Simulation summary

surface species SiClN(C(CH3)(NCH3))(CH3) on Si-terminated NiSi2(111) by rev-vdW-DF2 => net charge of the adsorbed species by Bader analysis -0.23 e, work-function difference between the surface with and without the adsorbate, one adsorbate per 1.15 nm² -1.26 eV, top harmonic vibrational frequency of the adsorbed species 3070 cm⁻¹
SiMe2Cl2 adsorbed on Ru(0001), with a full layer of H in fcc hollows, coverage 0.99 per nm², intact by r2SCAN+rVV10 => net charge of the adsorbed species by Bader partitioning -0.01 e, work function change upon adsorption -0.63 eV
SiIOCH(CH2N(CH3)2)(CH3) on NiSi(111) with mixed Ni–Si termination by rev-vdW-DF2 => net charge of the adsorbed species by Bader analysis -0.17 e, work-function difference between the surface with and without the adsorbate, one adsorbate per 1.16 nm² -1.07 eV, top harmonic vibrational frequency of the adsorbed species 3058 cm⁻¹
SiMe3(OMe) adsorbed on diamond(100)-(2×1), with one H on each dimer atom, coverage 0.99 per nm², intact by r2SCAN+rVV10 => net charge of the adsorbed species by Bader partitioning -0.01 e, vacuum level shift upon adsorption -0.22 eV